RPBE//rev-vdW-DF2 gives Mo–ring bond cleavage in adsorbed Mo(cyclo[C(CHCH$_{3}$)CHCHCHCHCH]) on Mo(321), giving Mo* and cyclo[C(CHCH$_{3}$)CHCHCHCHCH]* (remark: no saddle, as the path falls straight to the products) a proposed-path barrier height above the adsorbed initial state of 0.45 eV.